Relaxed structures from a DFT study of an O vacancy near the interface of amorphous Al2O3 on β-Ga2O3(-201)

They can include metastable forms and reference structures, such as a clean host or a free molecule. Learned potentials proposed many of the starting structures, and made any amorphous part.

A periodic cell (Al48Ga60O161, charge +1, net moment 1 μB), relaxed in r2SCAN:
269
Lattice="10.5862 0 0 0.3246 10.5813 0 0 0 25.3893" pbc="T T T"
Al 0.468 9.934 0.024
Ga 5.981 8.671 0.126
Ga 3.692 6.654 0.206
Ga 9.888 2.251 0.341
Ga 7.836 0.131 0.416
Ga 1.697 4.237 0.427
O 3.385 4.852 0.825
O 5.459 6.936 0.802
O 0.992 2.677 1.089
O 0.399 5.511 1.087
O 7.607 9.07 1.064
O 4.775 9.935 1.116
O 9.597 0.457 1.189
O 3.889 1.903 1.233
O 6.227 4.005 1.152
O 8.395 6.125 1.179
O 6.66 1.406 1.286
O 2.628 7.675 1.296
O 10.493 8.481 1.33
O 1.855 10.42 1.31
O 8.844 3.36 1.443
Ga 6.472 5.867 2.017
Ga 4.35 3.75 2.072
Ga 2.086 1.596 2.211
Ga 1.054 7.167 2.24
Ga 8.704 8.008 2.188
Ga 3.224 9.266 2.156
Ga 5.083 0.777 2.406
Ga 7.288 2.87 2.472
Ga 9.404 4.927 2.48
Ga 10.851 10.099 2.628
O 4.955 5.291 3.13
O 2.78 3.194 3.174
O 7.144 7.342 3.189
O 3.322 0.377 3.284
O 5.513 2.523 3.321
O 9.902 6.705 3.277
O 7.68 4.611 3.355
O 2.081 6.024 3.448
O 4.301 8.183 3.448
O 1.516 8.823 3.399
O 0.645 1.065 3.488
O 9.279 9.42 3.5
O 8.326 1.743 3.643
O 10.53 3.923 3.602
O 6.454 10.255 3.55
Ga 3.802 6.479 3.952
Ga 6.003 8.525 4.012
Ga 1.677 4.343 4.077
Ga 7.802 0.075 4.173
Ga 10.025 2.247 4.152
Ga 3.162 0.548 5.121
Ga 9.757 6.89 5.136
Ga 5.364 2.685 5.16
Ga 7.578 4.717 5.189
Ga 1.444 8.942 5.227
O 4.867 0.995 5.679
O 7.069 3.047 5.76
O 9.247 5.228 5.75
O 0.842 7.306 5.761
O 3.113 9.448 5.756
O 4.206 3.853 5.929
O 1.49 4.502 5.946
O 6.382 5.903 5.891
O 3.676 6.618 5.871
O 10.867 10.199 5.936
O 2.06 1.745 5.954
O 9.866 2.388 6.006
O 8.614 8.062 6.044
O 5.939 8.719 5.952
O 7.674 0.161 6.062
Ga 7.032 7.354 6.877
Ga 9.385 9.613 6.911
Ga 6.184 10.561 6.897
Ga 0.537 1.169 7
Ga 8.121 2.033 7.036
Ga 2.681 3.263 6.989
Ga 10.296 4.156 6.99
Ga 4.829 5.364 6.952
Ga 1.898 6.239 6.96
Ga 4.109 8.344 6.953
O 9.332 0.764 7.993
O 6.552 1.415 8.003
O 0.924 2.913 8
O 8.733 3.583 8.016
O 3.107 5.029 7.991
O 0.338 5.683 8.001
O 5.305 7.12 7.962
O 2.535 7.788 7.957
O 4.767 9.889 7.984
O 1.575 0.06 8.197
O 3.748 2.176 8.186
O 5.905 4.306 8.19
O 8.063 6.446 8.21
O 10.27 8.553 8.217
Ga 3.262 0.504 8.78
Ga 5.415 2.641 8.805
Ga 7.575 4.765 8.817
Ga 9.769 6.869 8.792
Ga 1.4 8.97 8.788
Ga 5.176 7.278 9.848
Ga 7.309 9.422 9.822
Ga 9.189 0.921 9.869
Ga 0.789 3.058 9.87
Ga 2.982 5.168 9.871
O 0.31 1.36 10.382
O 2.501 3.475 10.386
O 4.684 5.602 10.409
O 6.872 7.72 10.391
O 9.021 9.813 10.387
O 5.837 0.035 10.617
O 3.115 0.653 10.624
O 8.028 2.137 10.608
O 10.21 4.261 10.616
O 1.821 6.361 10.646
O 9.662 7.009 10.648
O 3.996 8.467 10.592
O 1.249 9.105 10.63
O 5.294 2.795 10.654
O 7.471 4.916 10.668
Ga 1.346 0.299 11.63
Ga 4.63 10.005 11.639
Ga 6.478 1.558 11.662
Ga 3.528 2.431 11.671
Ga 8.666 3.677 11.658
Ga 5.695 4.553 11.71
Ga 0.256 5.784 11.684
Ga 7.89 6.656 11.708
Ga 2.451 7.889 11.662
Ga 10.075 8.749 11.664
O 1.974 1.831 12.626
O 10.691 10.306 12.608
O 4.722 1.195 12.715
O 6.927 3.315 12.729
O 4.121 3.985 12.654
O 6.317 6.097 12.683
O 8.521 8.195 12.657
O 2.869 9.626 12.662
O 7.521 0.462 12.821
O 9.715 2.592 12.815
O 1.3 4.693 12.836
O 9.115 5.434 12.761
O 0.679 7.551 12.775
O 5.681 8.925 12.817
O 3.463 6.861 12.932
Ga 9.214 0.919 13.355
Ga 0.816 3.022 13.396
Ga 7.361 9.372 13.416
Ga 2.961 5.172 13.461
Ga 5.155 7.291 13.469
Al 2.787 9.747 14.438
Al 4.663 1.223 14.524
Al 6.884 3.394 14.537
Al 9.134 5.509 14.592
Al 0.559 7.654 14.599
O 4.448 10.16 14.93
O 6.295 1.77 14.987
O 1.291 0.267 15.134
O 8.546 3.886 15.059
O 0.187 5.984 15.103
O 9.082 0.995 15.184
O 0.735 2.937 15.22
O 5.663 4.547 15.2
O 2.162 8.247 15.152
O 3.519 2.324 15.35
O 2.877 5.065 15.265
O 8.007 6.692 15.304
O 5.329 7.387 15.308
O 7.26 9.505 15.252
O 9.982 8.77 15.391
Al 6.431 6.086 15.923
Al 1.851 1.731 16.012
Al 7.299 0.691 16.118
Al 4.06 3.909 16.097
Al 9.635 2.749 16.212
Al 5.557 9.066 16.165
Al 10.496 10.368 16.173
Al 1.353 5.165 16.445
Al 8.457 8.304 16.424
O 7.965 2.276 17.05
Al 2.338 8.319 16.963
O 5.636 0.143 17.052
O 0.106 1.389 17.121
O 10.469 4.188 17.183
O 8.716 10.215 17.235
O 1.499 6.792 17.338
O 6.743 8.087 17.332
O 3.947 9.058 17.254
O 2.643 4.177 17.426
O 6.933 5.252 17.387
O 1.037 9.471 17.445
O 2.603 1.047 17.545
O 5.091 3.52 17.658
O 9.307 7.196 17.698
Al 4.089 0.15 17.917
Al 6.97 3.407 18.087
Al 1.075 0.438 18.285
Al 8.212 5.941 18.359
Al 3.806 4.112 18.72
Al 0.323 7.418 18.686
Al 7.787 0.53 18.825
Al 10.212 4.099 18.917
O 8.459 4.251 18.987
Al 6.622 8.264 19.11
O 6.621 1.909 19.16
O 10.699 5.742 19.553
O 2.1 7.902 19.622
O 4.366 0.436 19.668
O 4.171 5.555 19.662
O 7.479 6.8 19.718
O 4.921 8.332 19.715
O 7.538 9.625 19.71
O 9.136 0.681 19.898
O 0.459 2.865 19.857
O 10.297 8.579 19.922
O 1.163 0.168 19.954
O 3.486 2.931 19.997
Al 3.604 7.169 20.115
Al 5.212 2.056 20.275
Al 1.938 3.058 20.814
Al 1.23 9.099 20.844
Al 4.41 9.705 20.796
Al 10.525 1.268 20.901
Al 9.054 9.594 20.864
O 5.813 3.71 20.968
Al 5.029 5.29 21.336
Al 0.329 5.813 21.3
Al 7.987 6.484 21.389
O 1.665 4.649 21.667
O 9.245 5.231 21.842
O 4.085 6.852 21.804
O 2.91 9.418 21.77
O 8.644 8.021 21.924
O 10.6 10.231 21.926
O 5.398 1.464 21.977
O 1.572 1.814 21.953
O 0.906 7.314 22.003
O 6.409 6.23 22.076
O 5.533 9.308 22.097
O 9.498 2.201 22.246
O 8.143 10.533 22.331
Al 6.157 0.058 22.749
Al 5.61 3.128 22.754
O 4.294 4.402 22.77
Al 5.484 7.628 22.825
Al 8.897 3.732 22.896
Al 9.264 0.635 23.211
Al 2.65 4.749 23.163
O 7.197 3.696 23.486
Al 3.105 9.393 23.556
Al 1.741 1.707 23.673
Al 0.978 7.358 23.733
Al 8.627 8.285 23.668
O 6.92 7.952 24
O 3.057 0.515 24.105
O 2.065 3.394 24.149
O 2.184 6.111 24.227
O 9.866 7.036 24.25
O 4.267 8.135 24.2
O 1.528 8.937 24.271
O 0.24 1.019 24.366
O 5.277 2.409 24.407
O 9.748 4.134 24.426
O 9.411 9.719 24.416
O 6.205 10.488 24.513
O 8.259 1.668 24.694
Al 4.492 0.966 25.135
Al 6.826 2.88 25.128
Al 9.585 5.653 25.301

A periodic cell (Al48Ga60O161, charge +2), relaxed in HSE06:
269
Lattice="10.5862 0 0 0.3246 10.5813 0 0 0 25.3893" pbc="T T T"
Al 0.47 9.935 0.014
Ga 5.984 8.675 0.115
Ga 3.691 6.655 0.193
Ga 9.889 2.249 0.334
Ga 7.842 0.131 0.412
Ga 1.694 4.242 0.404
O 3.38 4.853 0.81
O 5.459 6.939 0.786
O 0.995 2.681 1.072
O 6.234 4.002 1.134
O 0.397 5.511 1.08
O 7.607 9.074 1.057
O 4.775 9.933 1.111
O 9.599 0.456 1.182
O 3.891 1.901 1.218
O 8.399 6.122 1.176
O 6.661 1.402 1.278
O 2.632 7.668 1.293
O 10.49 8.479 1.333
O 1.85 10.417 1.301
O 8.856 3.352 1.449
Ga 4.349 3.751 2.045
Ga 6.472 5.868 1.992
Ga 3.222 9.267 2.132
Ga 2.082 1.599 2.189
Ga 1.054 7.165 2.225
Ga 8.704 8.008 2.176
Ga 5.081 0.78 2.383
Ga 7.29 2.869 2.448
Ga 9.407 4.924 2.466
Ga 10.851 10.097 2.615
O 4.954 5.293 3.104
O 2.78 3.196 3.16
O 7.141 7.344 3.175
O 3.313 0.38 3.26
O 5.513 2.531 3.296
O 7.684 4.604 3.341
O 9.901 6.702 3.274
O 2.079 6.027 3.448
O 4.297 8.185 3.445
O 1.516 8.823 3.385
O 0.64 1.068 3.471
O 9.277 9.425 3.496
O 6.444 10.263 3.549
O 8.318 1.745 3.647
O 10.526 3.927 3.606
Ga 3.803 6.477 3.928
Ga 6.001 8.531 3.982
Ga 10.021 2.247 4.133
Ga 1.676 4.342 4.061
Ga 7.796 0.077 4.156
Ga 3.139 0.556 5.085
Ga 5.355 2.705 5.123
Ga 9.77 6.876 5.124
Ga 7.591 4.689 5.165
Ga 1.47 8.928 5.203
O 4.84 1.02 5.634
O 3.125 9.456 5.746
O 7.059 3.034 5.752
O 9.24 5.226 5.752
O 0.843 7.312 5.762
O 4.204 3.85 5.929
O 1.492 4.501 5.94
O 6.379 5.86 5.87
O 3.685 6.618 5.859
O 5.965 8.714 5.943
O 0.32 10.199 5.915
O 2.061 1.745 5.952
O 9.863 2.381 5.996
O 7.665 0.121 6.062
O 8.629 8.045 6.061
Ga 5.821 0.02 6.83
Ga 7.033 7.304 6.814
Ga 4.822 5.356 6.938
Ga 4.122 8.342 6.928
Ga 9.433 9.607 6.851
Ga 0.543 1.174 6.986
Ga 8.117 2.026 7.019
Ga 2.681 3.261 6.978
Ga 10.297 4.153 6.979
Ga 1.9 6.236 6.95
O 5.323 7.126 7.936
O 2.549 7.79 7.946
O 9.324 0.748 7.963
O 6.542 1.397 7.976
O 0.92 2.913 7.992
O 8.729 3.573 8.008
O 3.106 5.033 7.986
O 0.332 5.688 7.992
O 4.793 9.894 7.958
O 1.582 0.063 8.194
O 3.749 2.172 8.182
O 5.9 4.301 8.19
O 8.057 6.445 8.191
O 10.275 8.558 8.196
Ga 3.275 0.495 8.761
Ga 5.419 2.631 8.789
Ga 7.572 4.763 8.79
Ga 9.759 6.88 8.771
Ga 1.405 8.97 8.759
Ga 9.171 0.902 9.828
Ga 5.191 7.294 9.809
Ga 0.788 3.047 9.859
Ga 2.99 5.168 9.863
O 6.906 7.635 10.34
O 9.103 9.771 10.325
O 0.29 1.353 10.362
O 2.493 3.481 10.375
O 4.689 5.619 10.393
O 3.124 0.653 10.614
O 8.02 2.087 10.626
O 5.286 2.783 10.646
O 10.215 4.239 10.64
O 9.679 6.997 10.639
O 4.043 8.468 10.618
O 1.293 9.089 10.616
O 5.864 0.003 10.714
O 7.482 4.87 10.655
O 1.841 6.353 10.678
Ga 7.436 9.293 10.827
Ga 1.343 0.315 11.615
Ga 8.668 3.623 11.632
Ga 2.5 7.882 11.647
Ga 10.176 8.739 11.628
Ga 6.448 1.591 11.707
Ga 3.512 2.446 11.665
Ga 5.674 4.553 11.699
Ga 0.261 5.773 11.685
Ga 7.891 6.555 11.679
Ga 4.596 10.035 11.68
O 8.354 8.355 12.411
O 1.954 1.845 12.599
O 4.103 4.002 12.632
O 10.7 10.307 12.594
O 4.697 1.214 12.742
O 6.918 3.303 12.731
O 6.314 6.084 12.675
O 2.871 9.63 12.665
O 7.526 0.414 12.809
O 9.702 2.581 12.824
O 9.113 5.48 12.768
O 0.632 7.562 12.797
O 5.718 8.917 12.813
O 1.29 4.696 12.852
O 3.465 6.87 12.954
Ga 9.22 0.904 13.361
Ga 0.804 3.023 13.4
Ga 2.951 5.176 13.472
Ga 5.165 7.282 13.476
Ga 7.334 9.392 13.573
Al 2.782 9.749 14.449
Al 4.649 1.228 14.558
Al 6.887 3.394 14.552
Al 9.137 5.524 14.604
Al 0.549 7.664 14.63
O 4.45 10.151 14.923
O 6.295 1.76 14.98
O 8.551 3.902 15.043
O 1.287 0.273 15.13
O 0.185 5.993 15.115
O 9.067 0.981 15.184
O 0.723 2.928 15.215
O 5.667 4.549 15.205
O 2.149 8.26 15.169
O 2.874 5.062 15.27
O 8.006 6.719 15.288
O 5.348 7.397 15.311
O 7.259 9.508 15.343
O 3.511 2.329 15.373
O 9.953 8.782 15.397
Al 6.442 6.088 15.924
Al 1.834 1.731 16.022
Al 4.055 3.918 16.119
Al 7.287 0.73 16.171
Al 9.636 2.769 16.213
Al 5.535 9.065 16.216
Al 10.487 10.382 16.179
Al 1.361 5.178 16.464
Al 8.452 8.321 16.485
O 7.952 2.321 17.013
Al 2.317 8.337 16.986
O 5.603 0.162 17.053
O 0.092 1.399 17.116
O 10.48 4.191 17.185
O 1.481 6.807 17.342
O 3.93 9.07 17.263
O 8.698 10.244 17.271
O 2.659 4.207 17.437
O 6.947 5.264 17.382
O 6.734 8.094 17.365
O 1.019 9.493 17.441
O 2.58 1.052 17.553
O 5.096 3.541 17.669
O 9.298 7.203 17.716
Al 4.066 0.163 17.931
Al 6.972 3.418 18.088
Al 1.051 0.453 18.294
Al 8.211 5.943 18.376
Al 3.814 4.128 18.738
Al 0.322 7.408 18.71
Al 7.778 0.509 18.876
Al 10.21 4.096 18.919
O 8.459 4.25 18.978
O 6.627 1.905 19.148
Al 6.614 8.254 19.143
O 10.685 5.739 19.558
O 2.097 7.903 19.613
O 4.361 0.443 19.672
O 4.169 5.569 19.675
O 7.474 6.79 19.733
O 4.91 8.339 19.723
O 7.535 9.61 19.74
O 0.455 2.858 19.849
O 9.133 0.67 19.922
O 10.3 8.578 19.928
O 1.154 0.168 19.956
O 3.483 2.934 19.994
Al 3.596 7.177 20.133
Al 5.215 2.062 20.271
Al 1.932 3.053 20.808
Al 1.23 9.101 20.842
Al 4.407 9.712 20.801
Al 10.525 1.262 20.916
Al 9.063 9.581 20.886
O 5.806 3.713 20.957
Al 5.026 5.294 21.341
Al 0.32 5.804 21.306
Al 7.984 6.475 21.405
O 1.66 4.643 21.657
O 9.24 5.22 21.844
O 4.085 6.854 21.813
O 2.907 9.411 21.762
O 1.563 1.812 21.946
O 8.653 8.008 21.926
O 10.603 10.222 21.933
O 5.42 1.464 21.964
O 0.908 7.3 21.999
O 6.404 6.231 22.082
O 5.524 9.314 22.1
O 9.495 2.192 22.251
O 8.148 10.51 22.347
Al 6.16 0.056 22.75
Al 5.609 3.126 22.742
O 4.289 4.395 22.76
Al 5.482 7.633 22.824
Al 8.894 3.722 22.901
Al 2.647 4.748 23.149
Al 9.266 0.63 23.215
O 7.193 3.685 23.475
Al 3.105 9.39 23.548
Al 1.736 1.706 23.664
Al 0.977 7.355 23.726
Al 8.626 8.295 23.663
O 6.92 7.964 23.99
O 3.051 0.515 24.092
O 2.058 3.395 24.133
O 2.181 6.105 24.218
O 9.864 7.04 24.245
O 4.264 8.134 24.195
O 1.53 8.932 24.266
O 0.239 1.018 24.363
O 5.274 2.405 24.392
O 9.737 4.135 24.427
O 9.415 9.719 24.419
O 6.197 10.489 24.509
O 8.26 1.668 24.694
Al 4.488 0.967 25.117
Al 6.822 2.872 25.111
Al 9.583 5.657 25.293

A periodic cell (Al48Ga60O161, charge +1, net moment 1 μB), relaxed in HSE06:
269
Lattice="10.5862 0 0 0.3246 10.5813 0 0 0 25.3893" pbc="T T T"
Al 0.468 9.94 0.022
Ga 5.979 8.681 0.117
Ga 3.684 6.661 0.204
Ga 9.882 2.253 0.345
Ga 7.839 0.138 0.419
Ga 1.69 4.243 0.42
O 3.377 4.858 0.819
O 5.454 6.944 0.787
O 0.991 2.68 1.078
O 0.396 5.516 1.083
O 7.606 9.077 1.052
O 4.771 9.942 1.117
O 9.597 0.461 1.184
O 3.888 1.905 1.233
O 6.224 4.007 1.15
O 8.395 6.128 1.182
O 6.656 1.412 1.283
O 2.627 7.679 1.302
O 10.489 8.486 1.336
O 1.849 10.423 1.315
O 8.843 3.363 1.449
Ga 6.463 5.878 2.006
Ga 4.343 3.758 2.065
Ga 2.078 1.603 2.211
Ga 1.049 7.176 2.242
Ga 8.698 8.018 2.186
Ga 3.22 9.273 2.152
Ga 5.077 0.786 2.402
Ga 7.282 2.879 2.467
Ga 9.395 4.934 2.479
Ga 10.848 10.103 2.626
O 4.945 5.304 3.113
O 2.77 3.207 3.163
O 7.131 7.354 3.174
O 3.315 0.386 3.284
O 5.509 2.53 3.32
O 9.896 6.71 3.281
O 7.676 4.615 3.357
O 2.077 6.031 3.45
O 4.297 8.188 3.448
O 1.507 8.831 3.403
O 0.631 1.076 3.478
O 9.268 9.436 3.489
O 6.449 10.261 3.548
O 8.318 1.75 3.644
O 10.524 3.929 3.602
Ga 3.797 6.486 3.949
Ga 5.997 8.534 4.008
Ga 1.669 4.35 4.073
Ga 7.794 0.085 4.173
Ga 10.016 2.255 4.151
Ga 3.164 0.544 5.122
Ga 9.762 6.883 5.14
Ga 5.366 2.683 5.16
Ga 7.581 4.712 5.19
Ga 1.446 8.939 5.229
O 4.867 0.994 5.674
O 9.248 5.224 5.75
O 7.07 3.045 5.76
O 0.845 7.304 5.76
O 3.114 9.444 5.753
O 4.213 3.845 5.941
O 1.495 4.498 5.945
O 6.389 5.893 5.904
O 3.682 6.614 5.87
O 5.944 8.715 5.949
O 10.874 10.192 5.947
O 2.066 1.736 5.965
O 9.868 2.385 6.008
O 7.673 0.153 6.062
O 8.622 8.053 6.053
Ga 7.032 7.351 6.875
Ga 9.386 9.611 6.911
Ga 6.182 10.563 6.894
Ga 0.537 1.167 7.002
Ga 8.12 2.034 7.041
Ga 2.683 3.26 6.99
Ga 10.295 4.154 6.994
Ga 4.83 5.361 6.955
Ga 1.898 6.237 6.963
Ga 4.109 8.342 6.955
O 2.53 7.792 7.95
O 9.327 0.765 7.995
O 6.546 1.418 7.996
O 0.922 2.914 8.002
O 8.728 3.588 8.011
O 3.105 5.031 7.995
O 0.331 5.688 7.994
O 5.305 7.123 7.964
O 4.763 9.893 7.976
O 1.575 0.059 8.204
O 3.748 2.175 8.193
O 5.905 4.304 8.199
O 8.062 6.446 8.216
O 10.27 8.553 8.222
Ga 3.261 0.503 8.782
Ga 5.414 2.64 8.808
Ga 7.573 4.767 8.821
Ga 9.766 6.872 8.795
Ga 1.398 8.97 8.79
Ga 9.195 0.912 9.872
Ga 0.796 3.049 9.875
Ga 2.989 5.159 9.878
Ga 5.183 7.27 9.852
Ga 7.318 9.411 9.852
O 0.314 1.353 10.382
O 2.505 3.468 10.388
O 4.69 5.595 10.41
O 6.877 7.708 10.396
O 9.031 9.806 10.391
O 5.846 0.023 10.637
O 3.123 0.641 10.628
O 8.037 2.122 10.624
O 10.221 4.246 10.632
O 4.008 8.452 10.611
O 1.259 9.093 10.634
O 5.301 2.784 10.658
O 7.48 4.905 10.672
O 1.833 6.347 10.666
O 9.672 6.999 10.652
Ga 1.351 0.291 11.634
Ga 4.633 9.997 11.65
Ga 6.481 1.552 11.673
Ga 3.533 2.425 11.678
Ga 8.671 3.666 11.663
Ga 5.699 4.546 11.717
Ga 0.261 5.775 11.691
Ga 7.895 6.646 11.717
Ga 2.458 7.88 11.671
Ga 10.083 8.742 11.672
O 1.972 1.829 12.619
O 4.12 3.985 12.648
O 10.692 10.306 12.604
O 4.722 1.193 12.726
O 6.929 3.31 12.737
O 6.318 6.093 12.682
O 8.519 8.195 12.652
O 2.872 9.621 12.669
O 7.525 0.456 12.834
O 9.716 2.585 12.824
O 1.301 4.686 12.848
O 9.12 5.431 12.768
O 0.681 7.549 12.785
O 5.686 8.92 12.83
O 3.467 6.855 12.947
Ga 9.217 0.913 13.361
Ga 0.817 3.015 13.4
Ga 7.364 9.367 13.425
Ga 2.962 5.165 13.467
Ga 5.161 7.285 13.475
Al 2.792 9.74 14.445
Al 4.666 1.217 14.536
Al 6.89 3.388 14.546
Al 9.143 5.504 14.599
Al 0.559 7.652 14.61
O 4.449 10.156 14.935
O 6.298 1.765 14.995
O 1.294 0.255 15.139
O 8.552 3.883 15.063
O 0.192 5.983 15.111
O 9.086 0.986 15.189
O 0.736 2.916 15.22
O 5.669 4.539 15.21
O 2.161 8.246 15.161
O 2.879 5.049 15.268
O 8.016 6.685 15.313
O 5.345 7.381 15.313
O 7.266 9.5 15.26
O 3.524 2.316 15.365
O 9.983 8.766 15.403
Al 6.441 6.078 15.925
Al 1.851 1.717 16.014
Al 7.305 0.687 16.124
Al 4.061 3.904 16.112
Al 9.643 2.742 16.214
Al 5.565 9.061 16.171
Al 10.497 10.364 16.18
Al 8.458 8.302 16.434
Al 1.366 5.167 16.456
O 7.969 2.277 17.047
Al 2.336 8.322 16.97
O 5.635 0.136 17.053
O 0.109 1.382 17.123
O 10.488 4.179 17.184
O 8.715 10.218 17.243
O 1.498 6.796 17.344
O 6.75 8.086 17.34
O 3.948 9.053 17.255
O 2.662 4.195 17.436
O 6.933 5.254 17.392
O 2.602 1.036 17.547
O 1.037 9.47 17.45
O 5.096 3.526 17.67
O 9.306 7.198 17.707
Al 4.089 0.142 17.915
Al 6.976 3.408 18.084
Al 1.076 0.434 18.286
Al 8.209 5.946 18.362
Al 3.817 4.121 18.734
Al 0.323 7.417 18.692
Al 7.786 0.528 18.832
Al 10.214 4.104 18.915
O 8.463 4.256 18.975
Al 6.626 8.265 19.115
O 6.625 1.912 19.159
O 10.694 5.745 19.557
O 2.106 7.906 19.625
O 4.366 0.439 19.665
O 4.172 5.563 19.676
O 7.478 6.8 19.723
O 4.924 8.338 19.718
O 7.542 9.624 19.715
O 9.129 0.679 19.908
O 0.452 2.87 19.861
O 10.304 8.582 19.924
O 1.155 0.175 19.955
O 3.482 2.936 20
Al 3.607 7.177 20.124
Al 5.214 2.061 20.274
Al 1.932 3.06 20.814
Al 1.232 9.105 20.838
Al 4.411 9.71 20.794
Al 10.519 1.271 20.905
Al 9.059 9.595 20.867
O 5.804 3.713 20.972
Al 5.027 5.295 21.344
Al 0.321 5.812 21.303
Al 7.985 6.485 21.393
O 1.66 4.651 21.665
O 9.238 5.229 21.844
O 4.09 6.859 21.809
O 2.911 9.421 21.764
O 8.649 8.019 21.92
O 10.598 10.234 21.926
O 5.409 1.467 21.972
O 1.562 1.821 21.953
O 0.904 7.307 22.005
O 6.407 6.236 22.079
O 5.527 9.318 22.097
O 9.49 2.201 22.252
O 8.143 10.519 22.345
Al 6.156 0.061 22.752
Al 5.604 3.129 22.752
O 4.288 4.405 22.771
Al 5.483 7.639 22.822
Al 8.889 3.731 22.904
Al 9.265 0.635 23.213
Al 2.644 4.755 23.159
O 7.189 3.689 23.487
Al 3.104 9.399 23.55
Al 1.732 1.714 23.671
Al 0.974 7.363 23.731
Al 8.625 8.302 23.658
O 6.919 7.969 23.99
O 3.048 0.522 24.101
O 2.053 3.403 24.143
O 2.184 6.117 24.223
O 9.861 7.046 24.249
O 4.264 8.144 24.195
O 1.53 8.94 24.269
O 0.237 1.023 24.367
O 5.27 2.409 24.404
O 9.733 4.145 24.429
O 9.416 9.725 24.417
O 6.192 10.492 24.511
O 8.257 1.672 24.7
Al 4.485 0.969 25.133
Al 6.818 2.874 25.128
Al 9.581 5.664 25.301
